Simulation summary

GFN1-xTB (tight binding) gives GaAl2As3 (I-4m2) (-1% strain applied along the [001] axis) an energy difference ΔE with respect to the unstrained lattice of 0.318 meV atom⁻¹ and a uniaxial stress (tension positive) of -0.466 GPa.
MACE-MPA-0 (machine-learned potential) gives LiRu2CuO6 (R32) a compression modulus of 181 GPa.
PBE0@PBE predicts that zinc(II) selenide (P63mc) (in the ZnS lattice) has a computed band-gap energy of 3.67 eV. Experimentally, unstrained ZnSe (wurtzite, P63mc) has a band gap of 2.8 eV.
DFT-LDA gives Ga2SeS (P3m1) (remark: doubtful: it includes the strain energy of another functional's geometry) a heat of formation of -0.65 eV per atom.